Computed values

RuF5* → RuF4* + F* on Ru(0001) precovered with 15.7 Zn/nm², lateral cell area: 1.02 nm² by harmonic transition-state theory on rev-vdW-DF2 (remark: this method missed its lab check on clean surfaces' barriers; may be too fast, as any rise to the separated fragments isn't counted) -> log10 of the reaction probability per collision from the gas (300 °C) 0.0
oxygen diffusion from below toward the Cu(111) surface, O_sub → O_ads between lowest-energy sites, starting depth ≤ 2.15 Å, weakest-bound of 3 adatoms per cell (5.9 nm⁻²), the rest coadsorbed by RPBE on rescaled rev-vdW-DF2 geometries (remark: not checked against measurements; a host atom moved far off its site; the saddle leads to a state with another adatom moved) -> overall barrier (without zero-point energy) 0.33 eV
clean Ir(111), ordered monolayer of C6H6O (R-OH → RO* + ½ H2, R = phenyl) by rev-vdW-DF2 (remark: not checked against measurements; a thicker slab probably binds a little more strongly; a small difference, which magnifies errors) -> reaction energy per added molecule (on going from 4.49 to 5.24 per nm², negative if favourable) 0.4 eV
Al(dmap)(CH3)2 adsorbed on Al-terminated θ-CuAl2(001) precovered with 3.3 dmap per nm², 1.83 nm² cell, dmap: 1-dimethylamino-2-propoxide by r2SCAN+rVV10//rev-vdW-DF2 (remark: the same calculation in rev-vdW-DF2 missed its lab check on clean surfaces; it binds differently on the clean surface) -> change in adsorption energy from the clean surface (positive if weaker) 1.16 eV